DFT results

With DFT (r2SCAN), we obtain for the Ba-Y-Pd compound Ba2YPd3 [P-4m2, no. 115] an E_surf for the lowest-energy termination of the most easily formed face of 0.22 J/m2 and a WF of the most easily formed facet in its most stable termination of 2.01 eV.

Calculations on the Pd-Hg compound PdHg2 [P4/mmm, no. 123] with DFT (r2SCAN) yield a modulus of elasticity in shear of 24 GPa and an elastic modulus (E) of 65 GPa.

With a learned potential, on slabs that it relaxed and DFT didn't, we obtain for CaFe3Ga2 [P6/mmm] a mean surface energy γ of the equilibrium morphology (slabs relaxed by ML force field, not by DFT) of 1.61 J/m2, an area fraction of the dominant facet family in the Wulff shape (MLIP-relaxed slabs, no DFT relaxation) of 31 %, an equilibrium morphology flatness from MLFF-optimised slabs without DFT re-optimisation of 1, an elongation of the Wulff construction from slabs optimized with a machine learning interatomic potential but not with DFT of 1.24 and an ECS sphericity from MLFF-relaxed slabs without DFT relaxation of 0.97.

With DFT (r2SCAN), we obtain for Pt3PbGe2 (platinum lead germanide) [Cmcm, no. 63] a V/N of 18.9 Å³/atom.